When brittle cleavage on a (0001) plane containing an interstitial hydrogen layer in Co (P6₃/mmc, hexagonal) (H areal density 4.78 nm⁻², i.e. 1 per 4 in-plane primitive cells, uncharged cell, interlayer spacing 1.98 Å at the cut) is calculated with DFT (PBEsol), the traction (at a rigid opening of 2.2 Å) is 4.86 GPa.
We ran rev-vdW-DF2 on epitaxial Ir strained to the in-plane lattice of Re(0001) (remark: the same calculation in r2SCAN+rVV10 missed its lab check on wetting) and found that its energy per atom to add monolayer 1 from the unstrained bulk metal (negative if it wets) is -0.59 eV, its energy per atom to add monolayer 2 from the unstrained bulk metal is 0.24 eV, its energy per atom to add monolayer 3 from the unstrained bulk metal is -0.02 eV, its change in surface energy from the first monolayer, against the bulk metal is -1.41 J/m², its binding energy per atom of the first monolayer against free atoms (positive if bound) is 8.29 eV and its energy per atom to bury the first monolayer under the substrate's top layer is 0.40 eV.
We ran ωB97M-V//ωB97X-D3(BJ) on TiCl₄(OH₂)⁻(g) → TiCl₃(OH₂)⁻(g) + Cl(g) (remark: not checked against measurements; far from the other functionals) and found that its dissociation energy at 0 K is 4.26 eV.
When [RuF₃(H₂O)₃]⁺ dissolved in water (geometry: octahedral, multiplicity: 3) is calculated with ωB97M-V/SMD//B3LYP-D4 with no outer waters, the lowest Wiberg bond order from Ru to F is 0.56, the highest Wiberg bond order from Ru to F is 0.65, the lowest Wiberg bond order from Ru to water is 0.35 and the highest Wiberg bond order from Ru to water is 0.40.
When MoO2Cl2 adsorbed on a full inhibitor layer of trichloro(propyl)silane (bound by Si(nPr)Cl3 + H* → SiC3H7Cl2* + HCl; 2.7 per nm²) on amorphous Al₂O₃ with 7.2 OH per 100 Å² of surface (1.11 nm² supercell) is calculated with transition-state theory on optB88-vdW//r2SCAN+rVV10 (remark: not checked against measurements; one patch of a glass that a learned potential made; the slab has a lower form; with estimated vibrations), the Arrhenius activation energy of molecular desorption (400 °C) is 0.72 eV, the log10 of the rate constant of molecular desorption in s⁻¹ (250 °C) is 9.5, the log10 of the rate constant of molecular desorption in s⁻¹ (400 °C) is 11.1 and the log10 of the rate constant of molecular desorption in s⁻¹ (550 °C) is 12.0.
When Hf(NEtMe)4 adsorbed on Mo(110), with half a layer of O in threefold hollows (2×1) (intact molecule, surface coverage 0.55 nm^-2) is calculated with r2SCAN+rVV10 (remark: at best metastable, as a reacted form is lower in r2SCAN+rVV10), the net Bader charge on the adsorbate is 0.31 e and the work function change on adsorption is -1.08 eV.
We ran PBE0-D3(BJ) on the gas-phase reaction TaH(OEt)4 → Ta(OEt)3 + EtOH (remark: not checked against measurements; the saddle lies below the separated products) and found that its activation enthalpy at 298 K (one step) is 230.5 kJ/mol and its activation entropy at 298 K and 1 bar (one step) is 4 J/(mol K).
When the gas-phase dissociative electron attachment e⁻ + AlMe(NHtBu) → AlMe + NHtBu⁻ is calculated with PBE0-D3(BJ)//ωB97X-D3(BJ) (remark: not checked against measurements), the thermochemical threshold energy at 0 K is 2.14 eV.
When the aqueous cleavage of the Si-O bond of Si((CH2)3NH2)(OH)2-OSiH3 (a cluster model of a low-k film or a silane's monolayer) by HF with H3O⁺ (3 further explicit waters, etchant at 1 mol/L, its parts already together, associative path) is calculated with ωB97M-V/C-PCM//B3LYP-D4 (remark: this method missed its lab check; in ωB97M-V/SMD it lies below a neighboring minimum, so is no barrier from that side), the Gibbs energy of the second transition state relative to the separated reactants (H transfer, 25 °C) is -26.9 kJ/mol.
We ran DFT (PBEsol) on S substituting for Sc at the coincidence interface of Al3Sc(111) with Ti-terminated TiN(111) (one solute atom per 0.87 nm², matched at 1:4 surface cells, rotated by 0°, TiN strained by -3.4% and -3.4%) (remark: the same calculation in r2SCAN missed its lab check; an idealized interface, with no sites tried inside the TiN; the conductor would break within itself first) and found that its Rice-Wang change in the work of separation per solute atom (negative if embrittling) (solute on the TiN fracture surface) is -1.07 eV.
We ran B3LYP-D4/C-PCM on the third intermediate in the aqueous cleavage of the Si-N bond of Si(NH2)F2-N(SiH3)2 (a cluster model of silicon nitride) by OH⁻ (3 further explicit waters, etchant at 1 mol/L, associative path; at this point: adduct) and found that its Si-N distance (bond to the leaving group) is 1.857 Å.
When an isolated neutral Ti–Nb atom pair (lowest state found, impact parameter b = 0, vs. E_cm) is calculated with scalar-relativistic ωB97M-V (remark: not checked against measurements), the distance of closest approach (at 1000 eV) is 0.576 Å and the distance of closest approach (at 3000 eV) is 0.3964 Å.